Simulation summary

Task: estimate the r²SCAN result for Mg replacing In (site 6 of 8) in In₂AsSb in Cm (1 in 24).
Answer: lattice parameter along the a axis 7.730 Å, b 4.464 Å, c lattice constant 29.52 Å, average distance from the dopant site to its 4 nearest neighbors 2.762 Å and per-atom volume change ΔV/V_0 -0.316 %

Task: estimate the r²SCAN result for a Cd₅S₄Se(112̄0) slab in R3̄m (7.7 Å film).
Answer: ionization potential 5.36 eV

Task: estimate the mBEEF result for the (110) facet of lithium orthoniobate (Li₃NbO₄) in Pmn2₁ (8.5 Å film).
Answer: calculated E_gap 5.74 eV

Task: estimate the PBEsol result for a neutral vacant In site (next to 1 Ge and 2 In) in Ba₃In₄Ge₂ in C2/m (27-atom cell).
Answer: average outward movement of the atoms coordinating the defect site -0.034 Å and max. displacement of host atoms 0.319 Å